First-principles data

Calculations on PbZn4Se5 in I4/mmm with DFT (PBEsol) yield a volumetric mass density of 6.950 g/cm³, a mean distance to the closest neighbouring atom of 2.593 Å, an a-axis length of 3.915 Å, a cell length c of 26.92 Å and a mean distance d_avg of the 6 nearest atoms from the Zn site of 2.725 Å. Calculations on tetragonal ordered CdS0.5Se0.5 in P4/mmm with DFT (PBE) (remark: doubtful) yield a mean density of states in a window of roughly ±0.2 eV centred on EF of 0.089 states/eV per atom. Calculations on orthorhombic silica (SiO2) in C2221 with DFT (PBE) yield a calculated Eg of 5.57 eV. In the lab, SiO2 (phase not stated) shows a band gap of 9.0 eV (300 K). Calculations on Eu4Ag3InAs4 in P-6m2 (at 1 GPa) with DFT-LDA yield a magnetic moment per atom of 2.29 μB per atom. With PBE+D3(BJ), we obtain for tetragonal Na5PH2 in P4/mmm a volume of 20.7 Å³ per atom. Calculations on Cd2SeTe in P-4m2 (+1% biaxial strain in the (001) plane) with PET-MAD-S 1.6 (machine-learned potential) yield a wavenumber of the lowest-lying optical phonon at the Brillouin zone centre (negative if imaginary) of 33.66 cm⁻¹. Calculations on trigonal indium gallium arsenide (InGa5As6) in P3m1 (-3% strain along the [0001] axis, no transverse cell relaxation) with DFT (PBEsol) (remark: doubtful: the gap is so narrow that the bands may be crossed or inverted) yield a calculated Eg of 0.09 eV. Calculations on Ga4TeSe3 in P3m1 with PBE0@PBE yield a calculated Eg of 1.85 eV. Calculations on trigonal ordered CdS0.5Se0.25Te0.25 in P3m1 (shear strain of +1.2% between the [0001] and [1-100] directions) with r2SCAN+rVV10 yield a calculated lowest direct bandgap of 0.318 eV. Calculations on CaSc2Si2O8 in P-3c1 (-2.4% biaxial strain in the (0001) plane, other dimensions held) with DFT (PBE) yield an E(ε) − E(0) of 10.88 meV/atom and a mean in-plane stress σ∥ (positive = tensile) of -4.952 GPa. Calculations on tetragonal potassium bismuth hafnium oxide (KBiHf2O6) in P4/mmm with DFT (PBE) yield a formation energy from the elements of -2.55 eV/atom. Calculations on monoclinic magnesium zinc oxide (MgZn2O3) in Cm with DFT (PBE) yield a min. O–1NN distance of 1.980 Å and a largest O–ligand distance in the first coordination shell of 2.021 Å. Calculations on trigonal titanium vanadium niobium nitride (TiVNbN3) in P3m1 with SCAN yield a mean density of states in a window of roughly ±0.2 eV centred on EF of 0.549 states/eV per atom. Calculations on FeNiCdZn in Pmm2 with MACE-MPA-0 (machine-learned potential) (remark: without LO-TO splitting) yield a highest phonon wavenumber at q = 0 (without LO–TO splitting) of 224 cm⁻¹. With PET-OMat-S (machine-learned potential), we obtain for tetragonal chromium iron ruthenium nitride (Cr2FeRuN) in P4/mmm a volume of 10.8 Å³ per atom. Calculations on hexagonal tantalum lead sulfide (TaPbS2) in P63/mmc with revTPSS yield a mean density of states in a window of roughly ±0.2 eV centred on EF of 0.316 states/eV per atom.